Computed values

crystal; space group; case; functional; remark; result
TaNbV2Ni12; Fmm2; -; MACE-MPA-0 (machine-learned potential); -; "GH 85.23 GPa; VRH Young's modulus 225.0 GPa; maximum zone-centre vibrational frequency of the computational cell 266.1 cm^-1; mixing enthalpy with respect to Pmm2 TaVNi6 and Pmm2 NbVNi6 -0.413 meV per atom; Poisson's ratio (Voigt–Reuss–Hill average) 0.320; polycrystalline longitudinal sound velocity 5.838 km/s"
hexagonal MnCoGe; P6_3/mmc; iron atom occupying a manganese lattice site (Fe_Mn), x_Fe = 16.7%; PBEsol+DMFT; -; "largest persistent d-electron local moment in the paramagnet 3.115 μB; maximum instantaneous local moment of a d shell 3.362 μB"
MgTe; Imm2; arsenic atom occupying a tellurium lattice site (As_Te), (110)-oriented, in-plane biaxial strain of +0.5%, 1 of 16 sites doped; MACE-MPA-0 (machine-learned potential); -; substitution energy E_sub 0.8 eV
Hf3ZrS5Se3; P3m1; neutral sulfur-on-selenium antisite defect (S_Se) (site 3 of 3), 36-atom cell, chemical potentials of the pure elements; mBEEF; doubtful: it includes the strain energy of another functional's geometry; defect formation enthalpy ΔHf -0.5 eV
Sr5InGa5; P-6m2; -; r2SCAN+SOC; -; D(E) averaged from about 0.4 eV below to about 0.4 eV above EF 0.514 states/eV per atom
La2Zn4InGa3; P-4m2; -; r2SCAN+SOC; -; D(E) averaged from about 0.4 eV below to about 0.4 eV above EF 0.275 states/eV per atom
La3ScZn4; P4/mmm; (110) facet, film 12.3 angstroms in thickness; HSE03; -; D(E) averaged from about 0.2 eV below to about 0.2 eV above EF 0.825 states/eV per atom
MgYAu2; P6_3/mmc; -; GGA-PBEsol; -; D(E) averaged from about 0.2 eV below to about 0.2 eV above EF 0.633 states/eV per atom
CdZn4Se4Te; Imm2; (010) surface, 6.2 Å film; PET-MAD-S 1.6 (machine-learned potential); -; E_surf 0.4 J m⁻²
Pt2SSe3; P3m1; -; r2SCAN+D3(BJ); -; "a 3.684 Å; unit-cell edge length c 10.41 Å"
CsTi5Se8; C2/m; bromine atom occupying a selenium lattice site (Br_Se) (site 3 of 4), 1 out of 16; DFT-LDA; doubtful: it includes the strain energy of another functional's geometry; substitution energy E_sub -0.2 eV
BaTeSe2; P4mm; Y substituting for Ba, 1 in 8; r2SCAN+SOC; doubtful: it includes the strain energy of another functional's geometry; substitution energy E_sub 1.1 eV
Ta2Pt4Ni3; C2/m; (001) surface, 7.5 Å film; EAM (force field); -; E_surf 2.1 J m⁻²
KLaTi2O6; Imm2; neutral lanthanum monovacancy (V_La), 40-atom cell, chemical potentials of the pure elements; HSE; doubtful: it includes the strain energy of another functional's geometry; defect formation enthalpy ΔHf 13.6 eV
CuSbSe; P2_13; -; PET-OMat-S (machine-learned potential); -; "GH 22.53 GPa; VRH Young's modulus 60.66 GPa; second-order elastic constant C11 93.44 GPa; second-order elastic constant C12 51.82 GPa; second-order elastic constant C44 23.76 GPa; Poisson's ratio (Voigt–Reuss–Hill average) 0.346"
MgCd2Zn5O8; Pm; neutral zinc monovacancy (V_Zn) (site 2 of 5), 32-atom cell, chemical potentials of the pure elements; GGA-PBEsol; -; defect formation enthalpy ΔHf 5.4 eV
B2 RuAl; Pm-3m; Au substituting for Al, 1 in 16; GGA-PBEsol; -; substitution energy E_sub 2.6 eV
Co5Cu2; Immm; (100) surface, 3.7 Å film; GGA-PBEsol; -; E_surf 2.6 J m⁻²
V2Mo2Al3; R-3m; (0001) surface, 6.1 Å film; r²SCAN; -; D(E) averaged from about 0.2 eV below to about 0.2 eV above EF 0.822 states/eV per atom
Ag3Sn4; P-1; -; r²SCAN; -; D(E) averaged from about 0.4 eV below to about 0.4 eV above EF 0.365 states/eV per atom
purple gold (AuAl2); -; (311) facet, film 5.4 angstroms in thickness; GGA-PBEsol; doubtful; D(E) averaged from about 0.2 eV below to about 0.2 eV above EF 0.453 states/eV per atom
Co3NiB4; Cm; -; r²SCAN; -; "mean Co–neighbor distance (7 nearest neighbors) 2.105 Å; mean Ni–neighbor distance (7 nearest neighbors) 2.126 Å"
Zr2N; P-3m1; (10-10) facet, film 5.6 angstroms in thickness; DFT-LDA; -; work function φ 2.6 eV
CoPt3Ni3; Imm2; (010) facet, film 7.2 angstroms in thickness; GGA-PBEsol; -; work function φ 5.2 eV
V2CuAl; P4/mmm; -; r2SCAN+D3(BJ)-ATM; -; D(E) averaged from about 0.4 eV below to about 0.4 eV above EF 0.789 states/eV per atom
La2Ni3Si2; -; (001) surface slab, with a thickness of about 12 Å, orientation given in the ordered crystal's own axes; GGA-PBEsol; -; "a 3.725 Å; lattice parameter b 10.95 Å; mean NN distance 2.486 Å; z_max − z_min of the atomic positions 10.51 Å"
ScInN2; R3m; Si substituting for N (site 1 of 8), 1 in 24; GGA-PBEsol; doubtful; "net spin magnetic moment per cell 0.170 μB; largest single-site spin moment (m_max) 0.042 μB"
MgTa2Se4; Pnnm; -; GGA-PBEsol; -; E_f -0.9 eV atom⁻¹
beta-MoGe2; -; nickel atom occupying a germanium lattice site (Ni_Ge), 1 out of 18; r2SCAN+rVV10; -; substitution energy E_sub 1.2 eV
FeCo2B; -; (010) surface slab, approximately 10 Å thick, with Mn on the outermost Co sites; GGA-PBEsol; -; magnetic moment 1.5 Bohr magnetons per atom
BaSr4Ca; P4/mmm; (110) facet, film 10.0 angstroms in thickness; PET-MAD-S 1.6 (machine-learned potential); doubtful: the cells may differ in a second way, such as a distortion that only some of them made, so their differences needn't come from the stated change; E_surf 0.4 J m⁻²
Ba3As2S8; P-3m1; -; PBEsol+D3(BJ); -; E_f -1.2 eV atom⁻¹